[PET-OMAD-S (machine-learned potential)] CsGeBiI6 (#149): ΔE_f = -0.81 eV/atom
[Stillinger-Weber (force field)] Hg2Cd3S4Te (#160), (10-10) in-plane biaxial strain of +0.75%: total energy per atom referenced to zero strain = 0.983 meV/atom, average in-plane stress (tensile positive) = 0.791 GPa
[HSEsol] CdSnBi2 (#225): N(E) within ~0.2 eV of E_F = 0.504 states/eV per atom, mean Fermi speed = 9.707 10⁵ m/s
[PBEsol] MnP-type ZrTe, P = 2 GPa: N(E) within ~0.2 eV of E_F = 0.401 states/eV per atom
[rVV10] RuF2Cl2 (#65), in the unit cell of RuF2Br2: average nearest-neighbour interatomic distance = 2.106 Å, mean Cl-site bond distance (CN = 2) = 2.437 Å
[SevenNet-0+D3(BJ) (machine-learned potential)] Ba2MgSe2F2 (#115): VRH shear modulus G = 23.15 GPa, Hill-averaged Young's modulus = 59.94 GPa, C11 = 86.90 GPa, C12 = 25.48 GPa, C13 = 36.91 GPa, C33 = 66.45 GPa
[r2SCAN] Sc2BC2 (#139) (remark: without LO-TO splitting): top zone-centre optical mode = 1339 cm-1
[PBEsol] Mn2FeCo4Ni5 (#25), (001) in-plane biaxial strain of +3%: V/N = 10.8 Å³ per atom
[PBEsol] VFe2 (#227) (remark: doubtful): magnetic moment = 0.30 μB/atom
[LDA] CsCdZn3As3 (#25) (remark: doubtful: the gap is so narrow that the bands may be crossed or inverted): computed E_g^dir = 0.033 eV
[optB88-vdW] Zn3SbI3 (#6): m_e* = 0.16 m₀
[PET-OMAD-S (machine-learned potential)] Au7Al (#139): K_0 = 156 GPa